Simulation summary

crystal & symmetry & case & functional & remark & frequency of the lowest Γ-point optical mode (negative values denote imaginary frequencies) [cm-1] \\
\hline
Ge3Si & #156 & -0.5% uniaxial strain parallel to [0001] & PET-MAD-S 1.6 (machine-learned potential) & - & 71.74 \\
Ag2FeGeTe4 & #121 & - & PET-OMat-S (machine-learned potential) & not the ground state & -51.97 \\
NiCu2Al & #216 & - & EAM (force field) & - & 168.9 \\
MgTiO3 & Pm-3m & - & SevenNet-l3i5 (machine-learned potential) & - & -281.7 \\